DFT results

MgBe3C4N8 (space group #23)
functional: PBEsol
mixing energy relative to BeCN2 and MgCN2 in the I-4m2 structure: -5.984 meV atom⁻¹